Computed values

Task: estimate the scalar-relativistic r2SCAN result for a neutral Sr atom interacting with a neutral I atom in vacuum (lowest electronic state found, spin-unrestricted) (remark: spin-contaminated, so the true ground state's may differ).
Answer: net number of unpaired spins (1.5 Å apart) 1